DFT results

* Pca2_1 ZrO2 (111) slab in vacuum (8 cation layers), in-plane variable-cell relaxation, area A taken as cut, bare surfaces, polar axis ∥ [001]: r²SCAN+rVV10 (remark: not checked against measurements) mean nearest-neighbor cation–anion distance in cation layer 1 from the polarization's positive face 2.112 Å, mean nearest-neighbor cation–anion distance in cation layer 2 from the polarization's positive face 2.135 Å, mean nearest-neighbor cation–anion distance in cation layer 3 from the polarization's positive face 2.137 Å, mean nearest-neighbor cation–anion distance in cation layer 4 from the polarization's positive face 2.135 Å, mean nearest-neighbor cation–anion distance in cation layer 5 from the polarization's positive face 2.135 Å, mean nearest-neighbor cation–anion distance in cation layer 6 from the polarization's positive face 2.134 Å
* unsupported w-GaN(0001) film (P6_3mc, 2 cation layers), 2×2 surface unit cell, area 35 Å², 3 F⁻ added to the positively charged face and an equal number of H⁺ to the negatively charged face: r²SCAN+rVV10 (remark: not checked against measurements) mean nearest-neighbor cation–anion distance in cation layer 1 from the polarization's positive face 1.984 Å, mean nearest-neighbor cation–anion distance in cation layer 2 from the polarization's positive face 1.938 Å
* antipolar o-HfO2 (010) film (Pbca, freestanding, 6 cation layers thick), indices based on a 10.0 × 5.2 × 5.0 Å unit cell, -1.5% in-plane biaxial strain, no adsorbates: r²SCAN+rVV10 (remark: not checked against measurements) mean metal–ligand bond distance ⟨d⟩ in metal layer 1 numbered from the surface and averaged over the two faces 2.052 Å, mean metal–ligand bond distance ⟨d⟩ in metal layer 2 numbered from the surface and averaged over the two faces 2.114 Å, mean metal–ligand bond distance ⟨d⟩ in metal layer 3 numbered from the surface and averaged over the two faces 2.122 Å
* unsupported w-ZnO(11-20) film (P6_3mc, 10 cation layers), +2% in-plane biaxial strain, unpassivated: r²SCAN+rVV10 (remark: not checked against measurements) mean metal–ligand bond distance ⟨d⟩ in metal layer 1 numbered from the surface and averaged over the two faces 1.891 Å, mean metal–ligand bond distance ⟨d⟩ in metal layer 2 numbered from the surface and averaged over the two faces 1.977 Å, mean metal–ligand bond distance ⟨d⟩ in metal layer 3 numbered from the surface and averaged over the two faces 1.985 Å, mean metal–ligand bond distance ⟨d⟩ in metal layer 4 numbered from the surface and averaged over the two faces 1.981 Å, mean metal–ligand bond distance ⟨d⟩ in metal layer 5 numbered from the surface and averaged over the two faces 1.981 Å